Computed values

At the HSE12s level, rhombohedral LuScCS (R3m) shows a V/N of 16 Å^3/atom.
According to DFT (PBEsol), tetragonal Ca₅Cd (P4/mmm) has a V/N of 36 Å^3/atom.
At the PET-MAD-S 1.6+D3(BJ) (machine-learned potential) level, Ba2SrNSb (P4/mmm) shows a V/N of 31 Å^3/atom.
At the DFT-LDA level, tetragonal LiCuAl₂S₄ (I-4) shows a V/N of 18 Å^3/atom.
At the vdW-DF2 level, Ruddlesden-Popper Rb₃Cd₂Cl₇ shows a V/N of 32 Å^3/atom.
According to HSE06 hybrid DFT, tetragonal MgLa₂Hg₃ (P4/mmm) (remark: doubtful: it relaxed to a cell whose proportions differ from the given one's by over 8%) has a V/N of 27 Å^3/atom.
According to PBEsol+D3(BJ), monoclinic Ba₂Mg₂TeSe₃ (Pm) has a V/N of 27 Å^3/atom.
According to HSE06 hybrid DFT, CdZn3Se2Te2 (Cm) has a V/N of 28 Å^3/atom.